DFT results

## Sn:HfO2, monoclinic P21/c, with Sn on 6.25% of cation sites and uncompensated V_O on 1.56% of O sites, unstressed, disorder represented by a single Hf30Sn2O63 quasirandom cell
r²SCAN+rVV10 results
remark: not checked against measurements
calculated energy band gap (counting any defect levels): 3.06 eV

## Mn_5 cluster on the clean GaN(10-10) surface, putative global minimum, unreacted with the surface
r²SCAN+rVV10 results
remark: this method missed its lab check
energy gain per atom on clustering of isolated adatoms (positive if clustering is favourable): 0.41 eV
detachment energy of one atom to an isolated adatom: 1.05 eV
mean adsorption energy per atom relative to free atoms (positive = exothermic): 2.92 eV
dissociation energy into adsorbed 3-atom and 2-atom clusters: 1.61 eV

## zinc blende silicon carbide, B–H defect pair (B_Si–H_i), most stable geometry for each charge state
DD-r²SCAN results
remark: not checked against measurements
algebraically smallest eigenvalue of Pij, the elastic dipole tensor, in the 0 charge state (positive if the crystal expands): -8.2 eV
second-largest principal component of the elastic dipole tensor for charge state 0 (positive if the defect expands the lattice): -8.2 eV
largest eigenvalue of the defect force-dipole tensor at charge 0 (positive when the defect expands the lattice): 10.7 eV

## lone vanadium atom on a free-standing one-layer 1T-ZrS2 membrane with one missing S atom in the top face
r²SCAN+rVV10 results
remark: this method missed its lab check
binding energy at the most stable site, relative to the free atom (positive = bound): 3.97 eV
ETS (through-sheet penetration, free atom = 0): -1.56 eV
energy relative to bulk V at its deepest site: 0.94 eV
ΔETS for passing through the sheet (ref. bulk V): 3.35 eV
energy relative to an adatom on the pristine sheet at its deepest site: -0.21 eV
transition-state energy for passing through the sheet, relative to an adatom on the pristine sheet: 2.20 eV

## exchange reaction WCl6(g) + SiH2I2(g) → WCl5I(g) + SiH2ClI(g)
PW6B95-D3(BJ)//ωB97X-D3(BJ) results
remark: not checked against measurements
activation enthalpy at 298 K relative to the separated reactants on the singlet surface: 123.9 kJ/mol

## CoSi2 (cobalt disilicide) [Fm-3m], B interstitial
r2SCAN meta-GGA results
remark: not checked against measurements
ΔEf relative to the most stable B site (Co-rich limit set by E_f = 0 for a native defect): 1.67 eV
ΔEf relative to the most stable B site (Si-rich limit set by E_f = 0 for a native defect): 2.61 eV
E_f − E_f,min for B sites at mid-range chemical potentials: 2.14 eV

## TiSi2 (titanium disilicide) [Fddd], B_i diffusion, highest-energy transition state of 3D migration, B with 4 Si and 1 Ti neighbors, host Si off-site
r2SCAN meta-GGA results
d_min(B-Si): 1.91 Å
d_min(B-Ti): 2.12 Å
distance from B to the nearest ideal Si lattice site (vacant): 1.15 Å
B hop length: 2.42 Å

## wurtzite Ga0.75Sc0.25N with Lu on 12.5% of the cation sites, stress-free, one quasi-random Ga30Sc12Lu6N48 cell
GGA-PBEsol results
remark: not checked against measurements
longitudinal wave velocity along the c axis at constant electric displacement: 6.10 km/s

## amorphous In-Ga-Zn-O (In:Ga:Zn = 1:1:2), Ga atom (bonded to 4 O; 2.78 Å from the defect) at interstitial H (charge -1; as a hydroxyl; nearest metals Zn at 2.4 Å, Zn at 2.4 Å, Zn at 2.5 Å, Ga at 2.8 Å and In at 3.0 Å)
LAK on r²SCAN geometries results
remark: such values missed their lab check; a learned potential made the glass; it may ionize in a larger cell; metals trap two of the electrons, and in HSE06 such forms are almost never as stable as charge +1
⁷¹Ga quadrupolar coupling constant C_Q: 6.5 MHz

## InGaZnO4 [P2/m], Fe on Ga's site, Ga and Zn ordered in rows, charge 0, spin 5/2, about Cs symmetry, nucleus: Fe with 5 O at 1.89 to 2.17 Å, part of the defect and with the most spin
DD-PBE0 on HSE06 geometries results
remark: transition-metal guests' couplings missed their lab check; the orbital term is left out, and may be large
⁵⁷Fe Fermi contact coupling: -19.8 MHz
anisotropic ⁵⁷Fe hyperfine coupling constant b (A∥ = a + 2b): 0.10 MHz

## SiO2 on Si(001) under 1.5% biaxial compression, Si dangling bond (backed by three Si, a model of the Pb1 centre) near the interface, at a depth of 1.0 Å in the Si from interface 1
TASK results
remark: one site in one model; shallow levels aren't counted
ground-state charge state in the p-type limit (EF at the Si VBM): 0.00 e
stable charge state at the Si CBM: -1 e

## gas-phase reaction TiCp2Et2 → TiCp2Et + Et
PBE0-D3(BJ) results
bond dissociation enthalpy at 298 K: 146.3 kJ/mol
reaction entropy at 298 K and 1 bar: 221 J/(mol K)

## P in the Σ = 5 (310) symmetric tilt boundary of fcc Cu, tilt axis [001], substitutional at Cu site, 2.47 solute atoms/nm²
r²SCAN + Landauer transport results
remark: this method missed its lab check on pure metals' clean boundaries; may not be converged
additional specific resistance due to the solute: 0.191 fΩ m²
specific resistance: 0.344 fΩ m²
mean electron reflectance: 28.2 %
Landauer G/A: 0.8212 ×10¹⁵ S/m²

## dissociation step O2(a) → 2 O(a) over Ru(0001) with an adlayer of 2.9 C2H5 per nm², 1.02 nm² surface supercell
optB88-vdW//rev-vdW-DF2 results
remark: the same calculation in rev-vdW-DF2 missed its lab check on clean surfaces' barriers; the layer rearranges into a higher form than its reference, and a lower one may exist; the search may have missed a lower arrangement of the layer; no saddle, as the path falls straight to the products
maximum of the proposed path's energy profile (separately adsorbed products set to zero): 3.83 eV

## an isolated pair of neutral Ar and Cr atoms, lowest electronic state found, relative to the separate atoms
scalar-relativistic MP2 results
remark: not checked against measurements
energy relative to the separated atoms at R = 0.5 Å: 878.6 eV
energy relative to the separated atoms at R = 0.6 Å: 518.1 eV
energy relative to the separated atoms at R = 0.7 Å: 307.6 eV
energy relative to the separated atoms at R = 0.8 Å: 180.0 eV
energy relative to the separated atoms at R = 0.9 Å: 112.1 eV
energy relative to the separated atoms at R = 1 Å: 75.45 eV

## CH2CN* + O* → CHCN* + OH* step on the (110) surface of Mo
harmonic transition-state theory on optB88-vdW//rev-vdW-DF2 results
remark: the same calculation in rev-vdW-DF2 missed its lab check on barriers
log10 of the forward reaction rate per site in s⁻¹ at unit coverages and 200 °C: -4.3
log10 of the forward reaction rate per site in s⁻¹ at unit coverages and 300 °C: -1.3
log10 of the forward reaction rate per site in s⁻¹ at unit coverages and 400 °C: 0.9
log10 of the reverse rate constant in s⁻¹ at 300 °C, per site at unit coverages: 6.5

## Zn2SnO4 (zinc orthostannate) [P4122], In substitutional on Zn, 4a site, 6-fold coordinated by O, average neighbour distance 2.13 Å, with elemental reservoirs
r²SCAN with HSE06 band edges results
remark: not checked against measurements
defect formation enthalpy with the Fermi energy at midgap: -1.05 eV
lowest-formation-energy charge state at midgap: 1 e

## gas-phase dissociative ionization e⁻ + NbMe3 → NbMe2⁺ + CH3 + 2 e⁻
ωB97M-V//ωB97X-D3(BJ) results
remark: not checked against measurements
reaction threshold energy from thermochemistry at 0 K: 9.43 eV

## an isolated pair of neutral Si and Au atoms, lowest electronic state found
scalar-relativistic r²SCAN results
energy of the second-lowest electron configuration found relative to the lowest at r = 0.25 Å: 0.64 eV
energy of the second-lowest electron configuration found relative to the lowest at r = 0.35 Å: 0.21 eV
energy of the second-lowest electron configuration found relative to the lowest at r = 0.5 Å: 0.57 eV
energy of the second-lowest electron configuration found relative to the lowest at r = 0.7 Å: 0.59 eV
energy of the second-lowest electron configuration found relative to the lowest at r = 0.8 Å: 0.51 eV
energy of the second-lowest electron configuration found relative to the lowest at r = 1.1 Å: 0.51 eV

## clean Si(100)-p(2×2) with buckled dimers, C atom (bonded to H, 2 C and Mg; one of 4 alike) of intact adsorbed MgCp2, adsorbed at an areal density of 0.85/nm²
r²SCAN on r²SCAN+rVV10 geometries results
remark: partly dissociated, with a bond stretched by over 18%; less sure, as electrons probably drifted into a level that the hole pulls down
net Bader charge of the core-ionized carbon atom, core-hole charge included: -1.30 e
Bader electron gain ΔN of the adsorbate in response to core ionization (overestimates the transferred charge): 0.34

## cubic indium sesquioxide, N–Si defect pair (N_O–Si_In), charge +3, C1 symmetry, local vibrational mode: the 2nd highest of 6, shared by the defect's N and Si
RPBE at r²SCAN's lattice results
remark: its lab check passed, but had no case like this
harmonic vibrational wavenumber: 769 1/cm

## amorphous In-Ga-Zn-O (In:Ga:Zn = 1:1:4), In atom (neighbours O at 2.10, 2.11, 2.16, 2.24 and 2.25 Å; nearest metal Zn at 3.12 Å; 4.42 Å from the defect) at an O vacancy (charge +1; the missing O was bonded to 2 Ga and 2 Zn; nearest metals Ga at 1.8 Å, Ga at 1.9 Å, Zn at 2.5 Å, Zn at 2.7 Å and Zn at 3.3 Å)
LAK on r²SCAN geometries results
remark: a learned potential made the glass; it may ionize in a larger cell; this form is never the stable one in HSE06
s-channel spin population in the atom's projector augmented-wave sphere: 0.010 electrons
l = 1 projected spin population in the atom's PAW augmentation sphere: 0.006 electrons
nd↑ − nd↓ in the atom's PAW sphere: 0.001 electrons

## H_i point defect near the interface of a-Al2O3 on a-SiO2, depth of 5.1 Å in amorphous SiO2 from interface 1, 1 O neighbor(s) in charge state +1, 1 Si neighbor(s) in charge state -1, EF = E_VBM of a-Al2O3, referenced to molecular H2
HISS results
remark: one site in one model; its depth differs with its charge; not checked against measurements
E_form(q = +1): -3.46 eV
E_form(q = -1): 5.45 eV

## α-cristobalite SiO2(101) with 4.9 single silanols per nm², Hf atom (in H2HfI2N; bonded to N and 2 I, and to 2 O of the surface) of the adsorbed product of the step O-HfI3* + NH3 → O-HfI2(NH2)* + HI (earlier: HfI4 binds at O-H and loses I as HI), coverage 0.61 per nm²
r²SCAN+rVV10 results
remark: the product may have lower forms
bonded Hf–N distance: 2.04 Å
length of the shortest hafnium–iodine bond: 2.72 Å
longest Hf–I bond length: 2.78 Å
shortest Hf–O_surf bond distance: 1.92 Å
maximum bond length r_max(Hf–O_surf): 2.38 Å
height h above the top non-H atom of the adsorbate-free slab: 1.3 Å

## 1L-MoS2 after S → O exchange of 8.6 S per nm², removal of one surface atom as SO2(g), surface unit cell of 1.40 nm²
rev-vdW-DF2//r²SCAN+rVV10 results
remark: not checked against measurements; an upper bound
ΔE_rem (minimum over sites found, any ligands supplied by the surface): 8.60 eV

## 2H-MoSe2 (P63/mmc) with Nb on 4.17% of the Mo sites (6.7×10²⁰ cm⁻³), bulk layered crystal, periodic array of neutral dopants, at the undoped r2SCAN+rVV10 lattice, no spin-orbit coupling
TASK on r²SCAN+rVV10 geometries results
remark: not checked against measurements
ratio of free-hole concentration to dopant concentration: 1

## amorphous Al2O3 with 7.2×10¹⁴ OH/cm², reaction O-H* + MoOF4 → O-MoOF3* + HF at a full inhibitor layer of (dimethylamino)trimethylsilane (bound by SiMe3(NMe2) + H* → SiC3H9* + C2H7N; 2.7 per nm²), 1.11 nm² surface unit cell
HSE06-D3(BJ)//r²SCAN+rVV10 results
remark: not checked against measurements; one patch of a glass that a learned potential made; the slab has a lower form
TS energy relative to separated reactants: 0.38 eV
activation barrier from the adsorbed state: 1.10 eV
ΔETS, inhibited minus uninhibited surface, each at its best site: 1.70 eV
ΔE_rxn (separated reactants → adsorbed products): -0.26 eV
energy of the separated products relative to the separated reactants: -0.03 eV

## (Zn, Ti)-codoped w-GaN with Zn on 12.5% and Ti on 12.5% of cation sites, zero pressure, one Ga36Zn6Ti6N48 SQS, single-domain state
DFT-LDA results
remark: not checked against measurements
C11: 327 GPa
C12: 143 GPa
C13: 116 GPa
C33: 335 GPa
C44: 81 GPa

## amorphous In-Ga-Zn-O (In:Ga:Zn = 2:1:3), In atom (neighbours O at 2.12, 2.21, 2.22, 2.23, 2.29 and 2.31 Å; nearest metal Zn at 3.06 Å; 3.09 Å from the defect) at interstitial H (charge 0; as H on metal; nearest metals Zn at 1.7 Å, In at 2.0 Å, Zn at 2.8 Å, Zn at 2.9 Å and Zn at 3.0 Å)
LAK on r²SCAN geometries results
remark: a learned potential made the glass; the structure isn't a minimum in HSE06; the isotropic part lacks core polarization; this form is never the stable one in HSE06
a_iso(¹¹⁵In): -41.5 MHz
principal value of A(¹¹⁵In) with the smallest magnitude: -40.4 MHz
¹¹⁵In hyperfine coupling tensor principal component (intermediate in magnitude): -41.0 MHz
¹¹⁵In HFCC (largest-magnitude principal component): -43.2 MHz

## the gas-phase dissociative electron attachment e⁻ + WF5(NHMe) → WF5 + NHMe⁻
B2GP-PLYP-D3(BJ)//ωB97X-D3(BJ) results
remark: not checked against measurements
reaction threshold energy from thermochemistry at 0 K: 3.07 eV

## gaseous Hf(OMe)4(OH2), name: aquatetramethoxohafnium
ωB97M-V without VV10//ωB97X-D3(BJ) results
total dipole moment: 0.89 D

## vacancy of oxygen at the 180-degree domain wall on (100) in polar orthorhombic (Pca21) Hf0.5Zr0.5O2, with the tetragonal pattern reversed and the polar layers in register, cations ordered in planes that alternate along c, charge 0, defect at (0.25, 0.25, 0.25) of the non-polar parent's cell, 4-fold O site, one defect per 51 Å² of wall, wall moving with oxygen crossing the cation plane
r²SCAN+rVV10 results
remark: not checked against measurements
migration barrier for the domain-wall step through the defect, easier direction: 0.051 eV
energy barrier for the domain wall to step through the defect in the harder direction: 0.205 eV
overall energy barrier for the domain wall to pass the defect, easier direction: 0.222 eV
largest overall uphill energy for the domain wall to get past the defect, harder of the two directions: 0.235 eV
barrier to domain-wall motion in the defect-free reference, same wall area: 0.112 eV